cadmium zinc bromide Cd3ZnBr8, free-standing 2D crystal / AM05 / calculated band gap: 3.63 eV
CuP2VSe6 (space group C2) / rev-vdW-DF2 / volume: 22.1 Å³ per atom
orthorhombic intermetallic WMo (space group Cmme, no. 67), -1% biaxial strain in the (010) plane / DFT-PBE / lattice constant a: 3.137 Å / lattice constant b: 4.530 Å / lattice constant c: 8.890 Å / density: 14.71 g/cm³ / mean distance to the nearest neighbour: 2.714 Å / shortest distance from Mo to its first shell of neighbours: 2.708 Å
rhombohedral zirconium tungsten titanium carbide ZrWTi2C4 (space group R-3m, no. 166) / MACE-MPA-0 (machine-learned potential) / volume: 11.0 Å³ per atom